Simulation summary

formula & case & functional & remark & ligand-uptake reaction energy [eV] \\
\hline
six-coordinate site of α-AlF₃(011̄2) & reaction Al(acnac)2* + F* + Hacnac(g) → Al(acnac)3* + HF(g) (acnac = 4-iminopent-2-en-2-olate) at a top Al atom (originally bonded to 6 F), 1.92 nm² cell & ωB97M-V//r2SCAN+rVV10 & not checked against measurements; a state may be metastable; crowded by its periodic images & 1.97 \\